Simulation summary

| Crystal | Space group | Theory | Result |
|---|---|---|---|
| C28H18N6O10Zn2 | P-1, triclinic | r2SCAN+rVV10 | gap slope with pressure -96.6 meV/GPa; calculated gap slope with log volume 1.96 eV; calculated least direct gap slope with log volume 1.96 eV; hydrostatic bulk modulus 20.3 GPa |
| CrCoSi | Pnma, orthorhombic | r2SCAN | gap slope with pressure 15.1 meV/GPa; calculated gap slope with log volume -2.52 eV; calculated least direct gap slope with log volume -3.12 eV; log moment slope with log volume 1.43; hydrostatic bulk modulus 167 GPa |